the reaction Ta(NH)F5* → TaF5* + NH* on N-terminated ε-TaN(10-11) | RPBE//rev-vdW-DF2 (remark: this method puts whole depositions too far uphill) | reaction energy (each species adsorbed separately) -0.86 eV
bare ruthenium(0001), reaction AlEt3 → AlEt2* + Et* (AlEt3 = triethylaluminium), in-plane cell area 1.01 nm² | rev-vdW-DF2//r2SCAN+rVV10 (remark: not checked against measurements; other bonds change too) | reaction energy (from the separated reactants to the adsorbed products, with the surface annealed) -2.80 eV
reaction Mo(CH2CHCH2)(Cp)* → Mo(CH2CHCH2)* + (Cp)* on Mo(321) | r2SCAN+rVV10//rev-vdW-DF2 (remark: this method puts whole depositions too far uphill) | reaction energy (each species adsorbed separately) -0.28 eV
decomposition of chemisorbed or physisorbed AlClF2 to surface-bound AlF2 and Cl on Al/Ni-terminated NiAl(110) | RPBE//rev-vdW-DF2 (remark: this method puts whole depositions too far uphill) | reaction energy (each species adsorbed separately) 0.56 eV
dissociation of adsorbed cyclo[CH2CH2CH2CHCH] into cyclo[CH2CH2CHCHCH]* and H* on Co/Si-terminated CoSi2(110) | rev-vdW-DF2 (remark: not checked against measurements) | reaction energy (each species adsorbed separately) 0.52 eV
the reaction C2H6* → 2 CH3* on Al/Ir-terminated IrAl(110) | r2SCAN+rVV10//rev-vdW-DF2 (remark: not checked against measurements) | reaction energy (each species adsorbed separately) 0.29 eV
TiN(100) (clean surface), reaction Et2S → C4H9S* + H* (by C-H scission, with the H going to the surface's N; Et2S = diethyl sulfide), in-plane cell area 1.16 nm² | optB88-vdW//r2SCAN+rVV10 (remark: not checked against measurements) | reaction energy (from the separated reactants to the adsorbed products) 0.11 eV
amorphous Si3N4 surface with 4.3 NH2 nm⁻² and 4.3 NH nm⁻², reaction hexyne → C6H10* (in which the surface's Si-N bond parts; hexyne = 3-hexyne), in-plane cell area 1.16 nm² | r2SCAN+rVV10 (remark: not checked against measurements; its edge-sharing tetrahedra may be unusually reactive; one patch of a glass that a learned potential made; the reference surface relaxed to a lower form; the slab has a lower form; the surface rearranged as it relaxed) | reaction energy (from the separated reactants to the adsorbed products, with the surface annealed) -1.77 eV
Si(100) 2×1 with both atoms of every dimer bearing one Cl, etch step (*Si)SiCl3 + *Si-Cl → *Si-*Si + SiCl4(g), where the two that stay were already bonded before the step (SiCl4 leaving, with a neighbour's Cl; once the site has reacted with 2 HCl), 1.18 nm² slab cell | rev-vdW-DF2//r2SCAN+rVV10 (remark: not checked against measurements; includes the strain of a crowded layer) | reaction energy (to the adsorbed products, before desorption) 0.63 eV
bare tungsten(110), reaction [C2H5O]* + HfCl4 → Cl* + [C2H5O]HfCl3 at a full inhibitor layer of ethanol (bound by EtOH → C2H5O* + ½ H2; 6.7 per nm²), in-plane cell area 1.48 nm² | r2SCAN+rVV10 (remark: not checked against measurements; the separated products may be too high) | reaction energy (from the separated reactants to the separated products) -0.57 eV
the reaction Mo(NH)I3* → MoI3* + NH* on Mo/N-terminated β-Mo2N(001) | optB88-vdW//rev-vdW-DF2 (remark: this method puts whole depositions too far uphill; the program warned about an electronic state) | reaction energy (each species adsorbed separately) 0.41 eV
amorphous SiO2 dried to 1.4 free OH per nm², with strained Si atoms exposed, reaction O-H* + RuO4 → O-RuO3(OH)*, in-plane cell area 1.45 nm² | optB88-vdW//r2SCAN+rVV10 (remark: not checked against measurements; one patch of a glass that a learned potential made; the slab has a lower form) | reaction energy (from the separated reactants to the adsorbed products) 0.36 eV
H atom transfer from adsorbed CH2CHCCH to the Al-terminated Al3Ta(110) surface, leaving CH2CHCC* | RPBE//rev-vdW-DF2 (remark: not checked against measurements) | reaction energy (each species adsorbed separately) 0.38 eV
Al(CH3)2Cl* fragmentation step giving Al(CH3)Cl* + CH3* on a CoAl(110) slab with an Al/Co mixed termination | optB88-vdW//rev-vdW-DF2 (remark: this method puts whole depositions too far uphill) | reaction energy (each species adsorbed separately) -0.47 eV
Ir(111) with 3.9 Cl/nm² on the terrace, etch step *IrCl2 + *Cl → IrCl3(g) (the Ir is an adatom, and takes Cl from the terrace), 1.02 nm² slab cell | rev-vdW-DF2//r2SCAN+rVV10 (remark: not checked against measurements; the open-shell product is less sure) | reaction energy (to the separated products) 4.26 eV | desorption energy of the gaseous product 4.36 eV
reaction MoF5* + SiCl3* → MoF4* + SiCl3F* on Si-terminated hexagonal MoSi2(10-11) | r2SCAN+rVV10//rev-vdW-DF2 (remark: this method puts whole depositions too far uphill; the surface itself rearranges) | reaction energy (each species adsorbed separately) -0.15 eV
the reaction Zn(acac)* → Zn* + acac* on Co(0001), acac: acetylacetonate | r2SCAN+rVV10//rev-vdW-DF2 (remark: this method puts whole depositions too far uphill) | reaction energy (each species adsorbed separately) -0.12 eV
Si2Cl6* → SiCl2SiCl3* + Cl* step on the Si-terminated PtSi(011) slab (axes b < a < c) | r2SCAN+rVV10//rev-vdW-DF2 (remark: not checked against measurements) | reaction energy (each species adsorbed separately) -1.79 eV
cyclo[C(CH3)CH2CH2CH2CH2]* → cyclo[C(CH3)CH2CH2CH2CH]* + H* on Rh(111) | r2SCAN+rVV10//rev-vdW-DF2 (remark: not checked against measurements; the slab's lower magnetic state isn't used) | reaction energy (each species adsorbed separately) -0.59 eV
hydrogenated amorphous silicon nitride (a-SiN:H, 20 at.% H, Si44N62H26 supercell), reaction Si-H + HBr → Si-Br + H2 of one molecule with one Si-H bond, at one 1.47 Å Si–H bond selected for a low transition-state energy, attacked Si coordinated by 1 H and 3 N, leaving H by 1 Si | r2SCAN on r2SCAN+rVV10 geometries (remark: the same calculation in r2SCAN+rVV10 missed its lab check on reaction energies; the glass is a bond-switching model; the molecule splits at another bond first) | reaction energy (from the free gas and the empty glass, with the by-product removed to the gas, negative if favourable) 0.24 eV
silicon-rich a-SiN:H ([H] = 13 at.%, cell composition Si52N56H16), reaction Si-Si + HF → Si-F + H-Si of one molecule with one Si-Si bond, one bond selected for low TS energy, r = 2.6 Å, CN(attacked Si) = 2 N + 2 Si, CN(leaving Si) = 1 N + 3 Si, angles to the bond at the leaving atom 109°, 112° and 126° | r2SCAN+rVV10 (remark: this method missed its lab check on reaction energies; the glass is a bond-switching model) | reaction energy (from the free gas and the empty glass, negative if favourable) -1.62 eV
surface step NH3* + I* ⟶ NH2* + HI* on NbSi2(10-12) terminated by Si | rev-vdW-DF2 (remark: not checked against measurements) | reaction energy (each species adsorbed separately) 0.93 eV
reaction Cu(Me-amd)* → Cu(CH3NC(CH3)NCH2)* + H* on Al-terminated θ-CuAl2(001), Me-amd: N,N'-dimethylacetamidinate | rev-vdW-DF2 (remark: this method puts whole depositions too far uphill) | reaction energy (each species adsorbed separately) 0.19 eV